Calculated properties

Mg3CrRh4 (space group P4/mmm); r2SCAN meta-GGA; net magnetization: 0.0 Bohr magnetons per atom
Mn2FeRu (space group I4/mmm); r2SCAN meta-GGA; net magnetization: 0.0 Bohr magnetons per atom
Ta2MnAl3 (space group R-3m); r2SCAN meta-GGA; net magnetization: 0.0 Bohr magnetons per atom
CsUPuO6 (space group Imma); r2SCAN+U; net magnetization: 0.3 Bohr magnetons per atom
Ti4CoNi3 (space group Pmma); r2SCAN meta-GGA; net magnetization: 0.2 Bohr magnetons per atom
TiNb6Rh (space group Cmmm); r2SCAN meta-GGA; net magnetization: 0.1 Bohr magnetons per atom
RhPt12In3 (space group P4/mmm); r2SCAN meta-GGA; net magnetization: 0.1 Bohr magnetons per atom
Cu5Cr2O2(PO4)4 (space group C2/m); r2SCAN+U; net magnetization: 0.0 Bohr magnetons per atom